Computed values

crystal, space group, case, theory, result
Al₆PAs₂Sb₃, #156, -, PBEsol, lattice constant a 4.158 Å; lattice constant c 20.42 Å
TiCoNiSi₆, #8, "Cu(Ni) defect, 1 in 4", LDA, lattice constant a 5.100 Å; lattice constant b 5.101 Å; lattice constant c 9.785 Å; mean distance from the doped site to its 8 nearest neighbours 2.356 Å; change in volume per atom 0.491 %